Calculated properties

Calculations on AlLi$_{5}$Ge$_{2}$ in P-6m2, no. 187 with PBE yield a volume of 17.2 Å³/atom.